Calculated properties

Formula; Symmetry; Case; Functional; Remark; Result; expt.
NbWAl6; C2/m; -; DFT (PBEsol); -; heat of formation -0.26 eV per atom; -
Cs2ZrClBr5; I4mm; -; PET-OMat-S (machine-learned potential); without LO-TO splitting; highest Γ-point phonon frequency 287 1/cm; -
cubic SrVO3; Pm-3m; +6.75% shear strain between [110] and [001]; rMS-RPBEl; -; net magnetic moment μ 0.20 Bohr magnetons per atom; -
chalcopyrite AgGaTe2; -; pressurized to 0.5 GPa; CAM-B3LYP; -; calculated band gap E_g 3.49 eV; AgGaTe2 (chalcopyrite, I-42d) at ambient pressure: band gap = 1.32 eV (300 K)